First-principles data

Zr4Ni3AuPb4 in P-43m, #215 by r²SCAN with the coupling to phonons => Sommerfeld coefficient γ in r2SCAN 8.99 mJ/(mol K²)
CuPH in P4/nmm, #129 by r²SCAN with the coupling to phonons => Sommerfeld coefficient γ in r2SCAN 2.38 mJ/(mol K²)
Sr2Cu2Ga in P-3m1, #164 by r²SCAN with the coupling to phonons => Sommerfeld coefficient γ in r2SCAN 7.92 mJ/(mol K²)
Pt5InSi in P4/mmm by r²SCAN with the coupling to phonons => Sommerfeld coefficient γ in r2SCAN 9.49 mJ/(mol K²)
Sc4Se3S in R-3m by r²SCAN with the coupling to phonons => Sommerfeld coefficient γ in r2SCAN 16.08 mJ/(mol K²)
Nb12AlGe2Sb in Fm-3, #202 by r²SCAN with the coupling to phonons => Sommerfeld coefficient γ in r2SCAN 140.99 mJ/(mol K²)
Li2PdAs in F-43m by r²SCAN with the coupling to phonons => Sommerfeld coefficient γ in r2SCAN 5.67 mJ/(mol K²)
Li2CuAl in F-43m by r²SCAN with the coupling to phonons => Sommerfeld coefficient γ in r2SCAN 3.98 mJ/(mol K²)